Computed values

According to ωB97X-D3(BJ), an intermediate of the gas-phase ligand exchange Mo(N(CH3)2)4 + Al(CH3)2Cl → Mo(N(CH3)2)3Cl + Al(N(CH3)2)(CH3)2 (spin multiplicity 1, containing both the breaking and the forming bonds) has a Al-N distance (bond that the reaction forms) of 1.94 Å and a Al-N Mayer bond order (bond that the reaction forms) of 0.56.

At the ωB97X-D3(BJ) level, gaseous MnCl (name: manganese monochloride) shows a Hirshfeld charge on the Mn atom of 0.34 e, a Hirshfeld charge on the Cl atom of -0.34 e, a Hirshfeld spin population on the Mn atom of 5.82 and a Hirshfeld spin population on the Cl atom of 0.18.

According to scalar-relativistic r²SCAN, the O–W pair (neutral atoms, isolated) (lowest state found, positive when the dipole vector (− to +) points toward W) has a dipole moment (1.1 Å apart) of -2.43 D, a dipole moment (1.2 Å apart) of -1.29 D, a dipole moment (1.3 Å apart) of -0.30 D, a dipole moment (1.4 Å apart) of 0.55 D and a dipole moment (1.5 Å apart) of 1.29 D.

At the rev-vdW-DF2//r²SCAN+rVV10 level, the reaction Al* + 3 F* + 2 pyridine(g) → Al vacancy + AlF3(py)2(g) (py = pyridine) at a top Al atom (originally bonded to 4 F and 2 O) on amorphous-phase AlOF (on a reconstructed surface, cell area 1.39 nm²) (remark: not checked against measurements; one site of one small amorphous model) shows an overall reaction energy per atom removed of 2.07 eV.

At the HSE06-D3(BJ)//r²SCAN+rVV10 level, a neutral Ca atom on Ga's site in H-covered GaN(0001)-2×2 with N adatoms (1.05 nm² cell) (remark: r2SCAN+rVV10 missed its lab check; includes a rearrangement of the surface; its electronic state is in doubt; other bonds change too; the polar slab has an unscreened field) shows a segregation energy from the fifth atomic layer to the top atomic layer (a covered site) (negative if favourable) of -1.83 eV.

At the HSE06 ΔSCF on r²SCAN geometries level, the point defect W_i in wurtzite gallium mononitride (P6_3mc) (charge +4, atom: Ga with 4 N at 1.84 to 2.14 Å, 1 W at 2.42 Å and 3 Ga at 2.59 to 2.70 Å, 2.4 Å from the defect) (remark: such values missed their lab check, which had only other elements) shows a core-level Ga 2p binding-energy shift (relative to the perfect crystal) of 2.14 eV.

At the r²SCAN level, the point defect Co_Hf in monoclinic HfZrO4 (hafnium zirconate) (Pc) (total spin moment of 4 μB in the +1 charge state and 5 μB in the 0 charge state, with a metastable structure in the +1 charge state) (remark: the same atoms are lower as another defect; may be a broken-symmetry spin state; a lower electronic state was found; the spin is unsure; such values missed their lab check) shows an effective phonon energy (charge +1, along the +1/0 configuration coordinate) of 24 meV, a relaxation energy (charge 0, from the geometry of charge +1) of 0.95 eV, a Huang Rhys factor (charge 0, from the geometry of charge +1) of 29, an effective phonon energy (charge 0, along the +1/0 configuration coordinate) of 26 meV and an emission width at 0 K (electron capture at charge +1) of 0.50 eV.

According to RPBE on r²SCAN+rVV10 geometries, an Pb adatom on substrate-free graphene with a 5/7-ring tilt grain boundary of misorientation 21.8° (remark: the same calculation in r2SCAN+rVV10 missed its lab check) has a binding energy (at its deepest site, against the free atom, positive if bound) of 0.32 eV, an energy relative to the free atom (at the transition state for passing through) of 8.82 eV, an energy relative to an adatom on the pristine sheet (at its deepest site) of -0.35 eV and an energy relative to an adatom on the pristine sheet (at the transition state for passing through) of 8.79 eV.

According to ωB97M-V//ωB97X-D3(BJ), gaseous ClO⁺ (cation of: chlorine monoxide) has a ground-state spin multiplicity of 3.

According to r²SCAN on HSE06 geometries, the point defect Fe_i in monoclinic hafnium dioxide (P2_1/c) (charge +2, spin 2, about Ci symmetry, nucleus: Fe with 4 O at 1.94 to 1.98 Å and 2 Hf at 2.54 Å, part of the defect and with the most spin) has a net spin on the atom (in its Voronoi cell) of 3.537 electrons.

According to r²SCAN, an O atom (bonded to 1 In, 1 Ga and 1 Zn; 3.20 Å from the defect) at an O vacancy holding two H (charge +2; as one H on metal and a hydroxyl; the missing O was bonded to 1 In, 1 Ga and 1 Zn; nearest metals Zn at 1.9 Å, In at 2.1 Å, Ga at 2.7 Å, Zn at 3.4 Å and Zn at 3.4 Å) in InGaZnO4 in a low-density amorphous state at 5.53 g/cm³ (remark: not checked against measurements; a learned potential made the glass; without the cell's charged background, about 0.2 eV higher per unit of positive charge; with the core hole its sign may differ) has an initial-state O 1s binding-energy shift (relative to its element's mean in the defect-free film) of 0.08 eV and an initial-state O 1s binding-energy shift (relative to the same atom without the defect) of 0.15 eV.

According to r²SCAN+rVV10, a single Ru adatom on Rh(111) under 3% of biaxial tension (remark: not checked against measurements; functionals disagree on its spin; the slab's magnetism may be an artefact) has a hopping diffusion barrier in the easiest direction of 0.212 eV.

At the r²SCAN-D4/SMD//B3LYP-D4 level, the aqueous cleavage of the In-O bond of In(OH)2(H2O)-OGa(OH)2(H2O) (a cluster model of an oxide of In, Ga, Zn or Sn, such as IGZO or ITO) by H2O2 (keeping its O-O bond) (microsolvated by 3 extra waters, 1 mol/L etchant, metal binds the entering ligand first) (remark: this method missed its lab check; includes the metal's uptake of water; the metal may hold too few waters; forms with a further bridge, which can be much lower, were left out) shows a Gibbs energy of the product complex relative to the separated reactants (25 °C) of -29.3 kJ/mol.

According to PBE0-D3(BJ)/SMD//B3LYP-D4, the aqueous cleavage of the Sn-O bond of Sn(OH)3-OZn(OH)(H2O)2 (a cluster model of an oxide of In, Ga, Zn or Sn, such as IGZO or ITO) by HF2⁻ (extra explicit H2O: 3, etchant: 1 mol/L, path: alternative to lowest found, mechanism: metal binds incoming group first) (remark: this method missed its lab check; the metal has fewer neighbors than in many solids, so may react far more easily than its film; the metal may hold too few waters; ωB97M-V's barriers on metals are below measured ones; forms with a further bridge, which can be much lower, were left out) has a Gibbs energy barrier at 25 °C (largest rise from the reactants or any minimum reached first) of 64.5 kJ/mol.

According to unimolecular rate theory on r²SCAN-D4//PBE0-D3(BJ), gaseous MoOCl2 (10 Pa in 100 Pa of N2) (remark: the same calculation in ωB97M-V missed its lab check on main-group rates) has a log10 of an upper bound on the total one-step unimolecular decomposition rate in s⁻¹ (100 °C) of -46.4, a log10 of an upper bound on the total one-step unimolecular decomposition rate in s⁻¹ (200 °C) of -33.9, a log10 of an upper bound on the total one-step unimolecular decomposition rate in s⁻¹ (300 °C) of -25.8 and a log10 of an upper bound on the total one-step unimolecular decomposition rate in s⁻¹ (400 °C) of -20.2.

According to HSE06+rVV10 on r²SCAN+rVV10 geometries, Re/1H-MoS2 free-standing monolayer with one S2 double vacancy, both S atoms of a column removed (one Re atom) (adsorption site, 79-atom periodic sheet) has a highest filled level relative to the vacuum (on the atom's side) of -5.57 eV and a lowest empty level relative to the vacuum (on the atom's side) of -4.52 eV.

At the r²SCAN on r²SCAN+rVV10 geometries level, the reaction Zr-O + NH3 → Zr-NH2 + H-O of one molecule with one Zr-O bond in amorphous ZrO2 (at one 2.04 Å bond picked as typical, with the attacked Zr bonded to 6 O, and the leaving O to 3 Zr at angles of 106° and 142° to the bond) (remark: the same calculation in r2SCAN+rVV10 missed its lab check on reaction energies; a learned potential made the glass; other bonds change too; the search is unsure in glasses with a metal; the molecule splits at another bond first; the attacked bond doesn't fully break) shows a reaction energy (from the free gas and the empty glass, negative if favourable) of 2.14 eV.

According to rev-vdW-DF2, Si(OEt)4 adsorbed on Ru(0001), with a quarter layer of O in hcp hollows (2×2) (molecular adsorption, coverage 0.99 nm⁻²) has a shortest bond from adsorbate O to surface Ru of 2.47 Å.

According to DLPNO-CCSD(T)/CBS//B3LYP-D4 plus ωB97M-V/SMD solvation, the aqueous cleavage of the Si-Si bond of Si(BH3⁻)(SiH3)(OH)-SiH3 (a cluster model of silicon with boron) by water (direct mechanism in pure water, no adduct, 3 extra explicit H2O) (remark: this method missed its lab check; the change with temperature is unreliable) has a log10 of the Eyring rate per bond in s⁻¹ (80 °C, in pure water) of -6.9 and a log10 of the Eyring rate per bond in s⁻¹ (160 °C, in pure water) of -4.7.

At the r²SCAN level, polar orthorhombic (space group No. 29) Hf0.5Zr0.5O2 co-substituted with Gd (6.25% of cation sites) and Ti (3.12% of cation sites) plus compensating O-site vacancies (1.56% of O sites) (all stresses relaxed to zero, one SQS model Zr15Hf14Gd2TiO63, homogeneous (not domain-wall) switching with polar and spacer layers swapped) (remark: not checked against measurements) shows a switching barrier of 32.8 meV per formula unit, an energy of the reversed state relative to the start, with the dopants left in place of 7.7 meV per formula unit and a spontaneous polarization (half the charge switched along c) of 45.9 μC/cm².

At the rev-vdW-DF2 level, tetragonal W2B (tungsten hemiboride) (I4/mcm) (remark: not checked against measurements) shows an energy of formation of -0.26 eV per atom. When it is measured, the formation enthalpy is -87 kJ/mol, or -0.301 eV/atom (single crystal).

At the optB88-vdW//PBE0-D3(BJ) level, the gas-phase reaction Si(CH3)3(OH) → Si(CH2)(CH3)2(OH) + H (remark: not checked against measurements) shows a reaction enthalpy at 298 K of 416.4 kJ/mol.

According to HSE, a Si atom (bonded to 4 Si at 2.32 to 2.38 Å; 1.8 Å into the Si from the Si/SiO2 interface at the channel's lower face) in a stack of (001) silicon with Hf0.5Zr0.5O2 over an interlayer of SiO2 (remark: one small model of the interface) has an intrinsic-atomic-orbital (IAO) charge of Si (ground state) of -0.16 e.

According to r²SCAN, the point defect Co_i in rutile tin(IV) oxide (in the most stable geometry along its diffusion pathway) (remark: not checked against measurements) has a relaxation volume (charge +2, Fermi level at the valence band top) of 8.7 Å³ and a relaxation volume (charge +2, Fermi level at the conduction band bottom) of 25.8 Å³.